compound  space group  case  method  remark  surface formation energy [J/m2]
Sn2Ir3Ti2  R3m, rhombohedral  (11-20)-oriented surface, 8.8 Å slab  optB88-vdW  doubtful: it includes the strain energy of another functional's geometry  1.37
La2Fe2O3S2  I4/mmm  (100) surface, 5.9 Å film  HSE06  doubtful: it includes the strain energy of another functional's geometry  1.12
Fe8Pt  I4/mmm  (100) surface, 12.8 Å film  MEAM (force field)  -  2.50
Ni4YSb2  P42/mnm, tetragonal  (100)-oriented surface, 3.7 Å slab  optPBE-vdW  doubtful: it includes the strain energy of another functional's geometry  1.34